Computed values

DFT-r2SCAN gives the (111) surface of Ba2TiNbO6 in Fm-3m (ending in half a plane of Ti over BaO3) a Δz of surface Ti (positive away from the slab center) of -0.39 Å.

DFT-r2SCAN predicts that the (130) surface of Sc2TaRu3 in Cmmm (ending in half a plane of Ru over Sc2Ta) has a Δz of surface Ru (positive away from the slab center) of -0.25 Å.